DFT results

r2SCAN+rVV10 gives KBCl4 (space group I4_1/a, tetragonal) a formation energy of -1.56 eV/atom. r2SCAN gives Cs4LuSc3O8 (space group P6_3/mmc, hexagonal) a formation energy of -2.81 eV/atom. r2SCAN predicts that NaCdP (space group Pnma, orthorhombic) has a hole mass in the heaviest direction of 0.99 mₑ, a holes' distance to the next band at their edge of 0.02 eV, an electrons' least distance to the next band, among the states near their edge of 0.39 eV, a holes' least distance to the next band, among the states near their edge of 0.00 eV and a mean mass of the heavier carrier in r2SCAN of 0.69 mₑ. at 0 K, the Pockels tensor gives SrPbAlNbO6 (space group P4_2/mmc, tetragonal) a largest clamped Pockels coefficient r of 0.00 pm/V, a largest clamped n³r over the permittivity along the field of 0.00 pm/V and a clamped n³r in the best direction of 0.0 pm/V.